Simulation summary

thermal ALD cycle Ru(chd)(CO)3 / purge / CH3CH2OH / purge for Ru on Ru(0001), doses: 10 Pa for 2 s then 100 Pa for 10 s, with 5 s purges, chd: 1,3-cyclohexadiene by a mean-field microkinetic model on RPBE//rev-vdW-DF2 (worse than guessing on published processes) (remark: this model missed its lab check; the model has no sink for the precursor's carbon, so any that stays limits growth; unlimited, CVD-like growth from an endless supply of gas, with solid C favoured) -> net Ru growth per cycle (400 °C) 4400 atoms/nm²